{"formula": "C_Si–F complex near the interface between SiO2 and the polar faces of 4H-SiC", "case": "3.2 Å inside 4H-SiC from interface 1, SiO2/4H-SiC on the (0001) Si face", "xc": "HSE06", "remark": "one site in one model; its depth differs with its charge", "net spin magnetic moment in charge state -1 [μ_B]": 0.00}